Computed values

Ni2CoSi6 (I4/mmm, No. 139)
functional: r2SCAN meta-GGA
remark: doubtful: it includes the strain energy of another functional's geometry
E_f: -0.4 eV/atom

Sb2SeTe2 (R3m, No. 160), 2D sheet, 1 monolayer
functional: PET-OMat-S+D3(BJ) (machine-learned potential)
E_f: -0.1 eV/atom